{"compound": "interstitial Mo in amorphous ZrSiO4", "system": "charge state q = +5, lowest-energy site per supercell, averaged over supercells", "method": "r2SCAN", "remark": "this method missed its lab check; a learned potential made the glass", "nearest-neighbour distance from Mo [Å]": 1.77}